First-principles data

Task: estimate the r²SCAN+rVV10//rev-vdW-DF2 result for H loss from adsorbed Ni(CH2CHCH2) to give Ni(CH2CHCH)* and H* on the Al/Ni termination of NiAl(110) after preadsorption of 6.4 Al(CH3)/nm² (supercell area of 0.94 nm²) (remark: the same calculation in rev-vdW-DF2 missed its lab check on clean surfaces' barriers; the layer rearranges into a higher form than its reference, and a lower one may exist; it binds differently on the clean surface).
Answer: ΔETS relative to the clean surface (gas-phase reference for both) 0.16 eV

Q: What does r²SCAN+rVV10 give for the band of the antisymmetric N-C stretch of CH3 bonded to N (3 modes per cell) at the reacting site after the step O-H* + Hf(NMe2)4 → O-Hf(NMe2)3* + HNMe2 on AlN(10-10), with one OH on each top Al and one H on each top N (0.9 nm² cell) (remark: noisy force constants; the product may have lower forms)?
A: The interatomic force constant along the bond axis, from the Cartesian Hessian is 20.4 eV/Å².

Q: What does DFT-PBEsol give for cubic cobalt disilicide in Fm-3m, #225 (fluorite structure, (111)[1-10] shear, other stress components relaxed)?
A: The true shear stress at a shear strain of 1.4% is 0.84 GPa, the true shear stress at a shear strain of 3.5% is 2.08 GPa, the true shear stress at a shear strain of 7% is 4.01 GPa and the true shear stress at a shear strain of 10.5% is 5.61 GPa.

Q: What does r²SCAN+rVV10 give for a surface O atom (bonded to H and 2 Al; donating an H bond to O; 2.5 Å below the adsorbate-free surface's top heavy atom) beside intact adsorbed W(CO)6 on a-Al2O3 (7.2 OH/nm²) (areal coverage of 0.90 per square nanometer) (remark: one small patch, and a learned potential made the glass; the surface is metastable, as it has a lower form; a bond of the surface opens)?
A: The bonded O–H distance is 1.03 Å, the length of the shortest oxygen–aluminum bond is 1.79 Å, the maximum bond distance r_max(O–Al) is 1.80 Å and the H···O distance as donor D in D–H···O is 1.54 Å.

Q: What does binary-encounter-Bethe (BEB) theory on G0W0 levels//ωB97X-D3(BJ) give for gaseous SiMe3F (name: fluorotrimethylsilane) (remark: not checked against measurements)?
A: The position of the maximum in the electron ionisation cross-section is 78 eV.

Task: estimate the hybrid DFT (HSE06) result for interstitial C near the interface of HfO2/SiO2 on Si(001) (model 2) (0.1 Å into the amorphous SiO2 from interface 3, the second interface of SiO2 with HfO2, bonded to 2 O + 1 Si at charge +2, bonded to 1 Hf + 1 O + 1 Si at charge -1) (remark: one site in one model).
Answer: total spin moment in charge state 0 0.00 Bohr magnetons, length of the shortest bond formed by the C atom, with O, charge state 0 1.255 Å and atomic charge of C in the intrinsic atomic orbital basis, charge state 0 -0.19 e

Task: estimate the RPBE on r²SCAN geometries result for vacancy-mediated migration of Y in hexagonal hafnium in P63/mmc, #194 (substituting for Hf, as a complex with a vacant Hf site) (remark: not checked against measurements).
Answer: migration barrier in all three dimensions 1.00 eV, maximum saddle-point energy of the dopant-moving jumps, with the lowest dopant–vacancy pair as zero 0.45 eV and vacancy–solute binding energy, positive for attraction 0.18 eV

Q: What does r²SCAN on HSE06 geometries give for the N–Li complex (N_O–Li_i) in quartz (silica) in P3221, #154 (charge +1, spin 1/2, about C1 symmetry, nucleus: O with 2 Si at 1.59 to 1.62 Å, 2.75 Å from the atom with the most spin)?
A: The ¹⁷O NQCC is -4.92 MHz and the net unpaired spin inside the atomic Voronoi polyhedron is 0.031 electrons.

Q: What does DFT-PBEsol give for the band of the antisymmetric Si-C stretch of C bonded to four Si (mixed with the rock of SiH3 bonded to Si; rock of SiH2 bonded to C and Si; the lower in wavenumber of 2 such; one mode per cell) at the reacting site after the step Si2H6(g) → Si2H5* + H* (at the two atoms of one dimer (bare Si and bare C)) on clean (2 × 1) Si(001) surface (2.4 nm² surface cell) (remark: the product may have lower forms)?
A: The average length of the stretching bonds is 1.944 Å.

Q: What does PBEsol ΔSCF on HSE06 geometries give for an O atom (bonded to 1 B at 1.36 Å and 1 Si at 1.63 Å with an angle of 141°; bonded to the added B; 1.7 Å into the amorphous SiO2 from the interface) at a Si dangling bond (backed by two O and one Si) with B in place of the Si (charge 0; 1.0 Å into the amorphous SiO2 from the interface) in a stack of (110)Si/SiO2 structure (remark: atoms' shifts narrowly missed their lab check; one small model of the interface)?
A: The O 1s binding energy shift with respect to the same atom without the defect is 0.36 eV, the contribution of initial-state effects to the oxygen 1s XPS shift compared with the same atom without the defect is 0.42 eV and the final-state (screening) contribution to the O 1s binding energy shift relative to the same atom in the defect-free structure is -0.06 eV.

Task: estimate the DFT (LDA) result for Gd-doped monoclinic HfO2 (P21/c) with Gd on 12.5% of cation sites and charge-compensating vacancies on 3.12% of O sites (film constrained in plane to the (001) net of the polar phase, biaxially strained by 0%, own lowest-energy orientation, alloy modeled by one Hf28Gd4O62 SQS) (remark: not checked against measurements).
Answer: energy relative to the polar orthorhombic Pca2_1 film -11.9 meV per formula unit

Task: estimate the DFT (r2SCAN) result for interstitially incorporated La in amorphous Ni50Zr50 (inserted into the largest voids, then relaxed, average over sites) (remark: not checked against measurements; a learned potential made the glass).
Answer: E_sol vs. bulk La 1.10 eV

Q: What does r²SCAN on r²SCAN+rVV10 geometries give for an N atom (bonded to 2 C, and to Si of the surface) of intact adsorbed pyridine on amorphous Si3N4 with 4.3 F and 4.3 NH per nm² (coverage 0.86 per nm²) (remark: one small patch, and a learned potential made the glass; the surface is metastable, as it has a lower form; less sure, as electrons probably drifted into a level that the hole pulls down)?
A: The Bader charge of N with the core hole (hole charge included) is -1.25 e and the gain in QTAIM electron population of the adsorbate due to the core hole (exaggerates the charge transfer) is 0.17.

Q: What does DFT-PBEsol give for antipolar orthorhombic (Pbca) Hf0.5Zr0.5O2 with Y on 6.25% of the cation sites and H on 3.12% of the anion sites (stress-free, one quasi-random Hf15Zr15Y2O62H2 cell) (remark: not checked against measurements)?
A: The calculated VBM–CBM gap (counting any defect levels) is 3.90 eV.

Task: estimate the harmonic transition-state theory on r²SCAN+rVV10//rev-vdW-DF2 result for the reaction CH2CHCH(CH2)O* + O* → CH2CCH(CH2)O* + OH* on the Rh(100) surface (remark: the same calculation in rev-vdW-DF2 missed its lab check on barriers).
Answer: log10 of the forward rate coefficient in s⁻¹ per surface site at 200 °C, for unit coverages of the reactants -0.5, log10 of the forward rate coefficient in s⁻¹ per surface site at 300 °C, for unit coverages of the reactants 1.8, log10 of the forward rate coefficient in s⁻¹ per surface site at 400 °C, for unit coverages of the reactants 3.4 and common logarithm of the rate constant of the back reaction in s⁻¹ per site, at 300 °C and unit coverages 2.4

Task: estimate the r²SCAN+rVV10 result for a surface F atom (bonded to Hf; 0.5 Å below the adsorbate-free surface's top heavy atom) beside intact adsorbed SiH2(NHtBu)2 on fluorinated monoclinic HfO2(-111), with 18.3 F per nm² (coverage 0.76 per nm²) (remark: the surface is metastable, as it has a lower form; a bond of the surface opens).
Answer: bonded F–Hf distance 1.91 Å

Q: What does rev-vdW-DF2 give for an ordered monolayer of the amine C8H19N (R-NH2 → RNH2*, R = octyl) on uncovered (110) surface of SnO2 with the rutile structure (grafting density 4.66 molecules/nm², 2 per simulation cell) (remark: sensitive to the slab's thickness; not every molecule is bonded to the surface)?
A: The count of tail torsion angles in the gauche state is 0 per cell, the average number of bonds to the surface is 0.5 per molecule and the adsorbate–surface N–Sn bond length is 2.25 Å.

Task: estimate the LDA on r²SCAN+rVV10 geometries result for a short-circuited Pt(111)/Hf0.5Zr0.5O2(111)/Pt(111) capacitor with the film in the ferroelectric Pca2_1 phase (6 cation planes thick, ordered alloy, fcc Pt strained to fit the film, abrupt single-domain model, polarization counted from cubic fluorite, with Nb in place of all the outermost cations and 1/2 O added for each outermost cation at its top interface, polarized away from the top interface) (remark: not checked against measurements; an electrode reconstructed; an electrode reconstructed in the reference capacitor).
Answer: Δ(E_CBM − EF) at the top interface relative to the stoichiometric termination -0.36 eV

Q: What does RPBE-D3//r²SCAN+rVV10 give for MeOH adsorbed on bare diamond(100), with symmetric dimers (2×1) (coverage 0.99 per nm², reacted: split into CH3O (on C) and H (on C), 1 O-H bond opened) (remark: the same calculation in r2SCAN+rVV10 missed its lab check; other products may be lower)?
A: The reactive adsorption energy from the gas (negative if exothermic) is -3.15 eV.

Q: What does LAK on r²SCAN geometries give for an O atom (neighbours Ga at 1.83 Å (which has 4 O), Zn at 1.92 Å (4 O), Ga at 1.97 Å (4 O), Zn at 2.37 Å (5 O); 2.63 Å from the defect) at interstitial H (charge -1; as H on metal; nearest metals Ga at 1.6 Å, Ga at 2.7 Å, Ga at 2.9 Å, Zn at 3.2 Å and Zn at 3.4 Å) in amorphous indium gallium zinc oxide with an atomic ratio of In:Ga:Zn = 1:2:1 (remark: such values missed their lab check; a learned potential made the glass; usually not the lowest form at this charge)?
A: The ¹⁷O quadrupolar coupling constant C_Q is 3.73 MHz and the asymmetry parameter η of the electric field gradient tensor is 0.43.

Q: What does DFT (r2SCAN) give for an As dangling bond (backed by two Ga) with added NH2 near the interface of Al2O3 on As-terminated GaAs(001) (0.7 Å below the upper Al2O3/As-terminated GaAs(001) interface (interface 1), in the GaAs) (remark: one site in one model; shallow levels aren't counted; a lower structure may be missing; the passivant also bonds to other atoms; a nearby site is lower; a lower state of another sort isn't counted)?
A: The thermodynamically stable charge state for all Fermi levels in the GaAs gap is 0.00 e.

Q: What does DFT (r2SCAN) give for F migration by the interstitial mechanism in Mo2C in Pbcn (at the highest saddle for diffusion in three dimensions, F next to 4 Mo and 3 C)?
A: The shortest F-Mo interatomic distance is 2.01 Å, the shortest F-C interatomic distance is 2.22 Å, the distance between the F atom and the closest Mo site of the perfect lattice is 1.54 Å and the jump length of F is 3.13 Å.

Task: estimate the binary-encounter-Bethe (BEB) theory on G0W0 levels//ωB97X-D3(BJ) result for gaseous RuH(CO)3 (name: tricarbonylhydridoruthenium) (remark: not checked against measurements).
Answer: maximum total electron-impact ionization cross section 15.5 Å² and position of the maximum in the electron ionisation cross-section 85 eV

Task: estimate the r²SCAN + Kubo-Greenwood on PBEsol geometries result for randomly placed C atoms on Mo sites in Mo3Si in Pm-3n (6.2 per 100 lattice sites, or 8% of the Mo sites, atoms at rest, averaged over directions) (remark: many defects may have changed form on relaxing).
Answer: residual resistivity ρ0 91.0 μΩ-cm and ratio of residual resistivity ρ0 to defect content 15 μΩ cm per % of sites

Task: estimate the r²SCAN+rVV10 with PBEsol's Born charges and ε∞ result for C-doped SrHfO3 perovskite (1 C replacing Hf per 8 f.u.) (σ = 0, P1, pseudocubic a ≤ b ≤ c, monodomain, 0 K, clamped (fixed-strain) response) (remark: this method missed its lab check).
Answer: average static dielectric constant 23.1, static dielectric tensor component εaa 23.4, b-axis static dielectric constant 21.8 and static relative permittivity along the c axis 24.2

Q: What does DFT (r2SCAN) give for hexagonal molybdenum phosphide in P-6m2, #187 (WC-type phase, stretched in the [0001] direction under uniaxial stress conditions)?
A: The dilatation at 15% applied strain in tension is 3.9 %.

Q: What does r²SCAN+rVV10//rev-vdW-DF2 give for the reaction Al(C2H5)(Cp)* → Al(Cp)* + C2H5* on Al/Cu-terminated θ-CuAl2(101) (remark: the same calculation in rev-vdW-DF2 missed its lab check)?
A: The reaction barrier measured from the adsorbed reactant is 0.56 eV.

Task: estimate the HSE06 (partly with r²SCAN force constants) + T-matrix result for As on B's site in BN in F-43m (charge +2) (remark: not checked against measurements; the defect's scattering is probably a little low; a charged defect's resonance can depend on the cell's size; from a small supercell, whose images affect the defect strongly).
Answer: ν_res, lowest resonant scattering frequency of phonons, sharp or broad, from phase shifts 8.3 THz

Task: estimate the RPBE ΔSCF on r²SCAN+rVV10 geometries result for a surface Au atom (bonded to 2 H and 9 Au; 0.2 Å above the adsorbate-free surface's top heavy atom) beside the adsorbed product of the step H2 → H* + H* (H2 dissociates at a bond to H) on clean Au(111) surface (areal coverage of 0.86 per square nanometer) (remark: the real surface's full reconstruction is left out; the product may have lower forms).
Answer: Au 4f7/2 core-level binding energy relative to EF (calibrated against one experimental peak) 84.00 eV and EB(Au 4f7/2) − EB(substrate Au 4f7/2) 0.06 eV

Task: estimate the hybrid DFT (HSE06) result for a Si atom (bonded to 3 Si at 2.35 to 2.54 Å; 2.1 Å from the defect's centre; 6.2 Å into the Si0.75Ge0.25 from the interface) at a Ge vacancy (charge 0; 7.7 Å into the Si0.75Ge0.25 from the interface) in a stack of SiO2 on Si0.75Ge0.25(001) biaxially strained to the Si lattice constant (remark: one small model of the interface; the alloy is an ordered stand-in).
Answer: ground-state Si partial charge from intrinsic atomic orbitals 0.01 e

Q: What does RPBE//r²SCAN+rVV10 give for the reaction Mn* + 2 Cl* + 2 THF(g) → Mn vacancy + MnCl2(THF)2(g) at a top Mn atom (originally bonded to 5 Cl) on MnCl2 (10-14) (1.58 nm² supercell) (remark: not checked against measurements)?
A: The net reaction energy per atom removed is 0.18 eV.

Q: What does rev-vdW-DF2 with HSE06 band edges give for Au on In's site in InAl3As4 in P-43m (an ordered alloy, with the pure elements as reservoirs) (remark: not checked against measurements)?
A: The defect formation enthalpy with the Fermi energy at midgap is 1.74 eV and the thermodynamically stable charge state at EF = E_VBM + Eg/2 is -1 e.